Computed values

[PBE+D3(BJ)] gold monoselenide (AuSe) (P63/mmc, No. 194): DOS within ~0.2 eV of E_F = 0.652 states/eV per atom, relative energy E_rel vs. the C2/m (form 1) polymorph = 188.7 meV per atom
[GGA-PBEsol] Pb5SiC2 (P3m1, No. 156), (0001) plane strained biaxially by -0.75%: DOS within ~0.2 eV of E_F = 0.476 states/eV per atom, strain energy = 1.258 meV per atom, mean in-plane stress σ_∥ (positive = tensile) = -1.049 GPa
[GGA-PBEsol] LaSc2N3 (P-3m1, No. 164), in the YSc2N3 lattice (remark: doubtful): DOS within ~0.2 eV of E_F = 0.075 states/eV per atom
[PBEsol+SOC] PdPt2NiSi4 (Pm, No. 6), at 8 GPa: DOS within ~0.2 eV of E_F = 0.271 states/eV per atom
[WC] AuIn4 (I4/mmm, No. 139): DOS within ~0.2 eV of E_F = 0.418 states/eV per atom
[GGA-PBE] Ti2WMoSi4 (Pmm2, No. 25), +3% (001) biaxial strain, out-of-plane dimension fixed: DOS within ~0.2 eV of E_F = 0.442 states/eV per atom
[rSCAN] TiSi2C2Sn (P3m1, No. 156), at 8 GPa: DOS within ~0.2 eV of E_F = 0.336 states/eV per atom, largest local spin magnetic moment μ_spin = 0.247 μ_B
[rSCAN] NiAs-type IrSn, +4.5% [1-100] uniaxial strain: DOS within ~0.2 eV of E_F = 0.409 states/eV per atom, Fermi velocity averaged over the Fermi surface = 7.456 10⁵ m/s
[AM05] LaHF (F-43m, No. 216), at 12 GPa: DOS within ~0.2 eV of E_F = 0.413 states/eV per atom, Fermi velocity averaged over the Fermi surface = 4.442 10⁵ m/s
[optB88-vdW] Pb3Si (R3m, No. 160), in the Sn3Si lattice: DOS within ~0.2 eV of E_F = 0.213 states/eV per atom
[GGA-PBEsol] Nb3S4Se2, 2D sheet: DOS within ~0.2 eV of E_F = 0.764 states/eV per atom
[GGA-PBE] SiPb (I-4m2, No. 119): DOS within ~0.2 eV of E_F = 0.480 states/eV per atom, Fermi velocity averaged over the Fermi surface = 11.68 10⁵ m/s
[GGA-PBEsol] TiTaC2 (Pmm2, No. 25): DOS within ~0.2 eV of E_F = 0.820 states/eV per atom, Fermi velocity averaged over the Fermi surface = 2.762 10⁵ m/s
[GGA-PBEsol] tetrataenite (NiFe), at 6 GPa: DOS within ~0.2 eV of E_F = 0.625 states/eV per atom, Fermi velocity averaged over the Fermi surface = 4.473 10⁵ m/s, spin polarization near the Fermi level = -22.08 %, largest local spin magnetic moment μ_spin = 2.446 μ_B; vs experiment: Fe0.5Ni0.5 (alloy, Fm-3m) at ambient pressure: ordered moment = 2.54 μB (single crystal, for Fe, 300 K, disordered, neutron scattering)
[vdW-DF-cx] Ba2SnPbO6 (P4/mmm, No. 123) (remark: doubtful): DOS within ~0.2 eV of E_F = 0.081 states/eV per atom
[MS2] B2 HfCo (Pm-3m, No. 221), at 12 GPa (remark: not the ground state; doubtful): DOS within ~0.2 eV of E_F = 0.476 states/eV per atom, largest local spin magnetic moment μ_spin = 1.187 μ_B
[GGA-PBEsol] Nb2AlC MAX phase (P63/mmc, No. 194): DOS within ~0.2 eV of E_F = 0.396 states/eV per atom
[GGA-PBE] CoAuSn8 (C222, No. 21), uniaxially strained by -3% along [100], zero transverse strain: DOS within ~0.2 eV of E_F = 0.431 states/eV per atom, strain energy = 7.767 meV per atom, σ_uniaxial (tensile > 0) = -3.457 GPa
[GGA-PBEsol] Pb2RuTaO6 (P4/mmm, No. 123): DOS within ~0.2 eV of E_F = 0.312 states/eV per atom, spin polarization near the Fermi level = -37.39 %, largest local spin magnetic moment μ_spin = 0.702 μ_B
[GGA-PBE] zinc-blende iron mononitride: DOS within ~0.2 eV of E_F = 0.664 states/eV per atom, Fermi velocity averaged over the Fermi surface = 3.587 10⁵ m/s
[r2SCAN meta-GGA] CoBi (P63/mmc, No. 194): DOS within ~0.2 eV of E_F = 0.763 states/eV per atom, Fermi velocity averaged over the Fermi surface = 4.719 10⁵ m/s
[GGA-PBEsol] Li2Ni3Ga (R-3m), +2% biaxial strain in the (10-10) plane: DOS within ~0.2 eV of E_F = 0.610 states/eV per atom, mean in-plane stress σ_∥ (positive = tensile) = 3.872 GPa
[GGA-PBEsol] Ti3Co2NiSi3 (Amm2), +3% uniaxial strain along [100]: DOS within ~0.2 eV of E_F = 0.720 states/eV per atom, strain energy = 7.143 meV per atom, σ_uniaxial (tensile > 0) = 6.340 GPa
[WC] NbMoCN (C2, No. 5), (001) plane strained biaxially by -3%: DOS within ~0.2 eV of E_F = 0.172 states/eV per atom